DFT results

formula & symmetry & case & functional & remark & result \\
\hline
3C-SiC & F4̄3m & selenium incorporated on the carbon sublattice (SeC), q = +2 & GGA-PBEsol & - & direction-independent on-site spring constant k of selenium 20.7 eV/Å² \\
diamond cubic Si & Fd3̄m & substitutional selenium (SeSi), q = +2 & GGA-PBEsol & from a small supercell, whose images affect the defect strongly & direction-independent on-site spring constant k of selenium 7.6 eV/Å² \\
wurtzite AlN & P63mc & Se on N's site, charge -1 & HSE & - & on-site force constant of Se along the softest direction 15.8 eV/Å²; intermediate principal value of the onsite force-constant tensor Φ_ii of the selenium atom 19.1 eV/Å²; on-site force constant of Se along the stiffest direction 19.5 eV/Å² \\
rhombohedral zinc indium gallium oxide (ZnInGaO₄) & R3m & selenium incorporated on the oxygen sublattice (SeO), ordered crystal model, uncharged defect, O site in a 1 Ga/3 Zn coordination shell & r²SCAN & - & on-site force constant of Se along the softest direction 13.7 eV/Å²; intermediate principal value of the onsite force-constant tensor Φ_ii of the selenium atom 14.5 eV/Å²; on-site force constant of Se along the stiffest direction 14.5 eV/Å² \\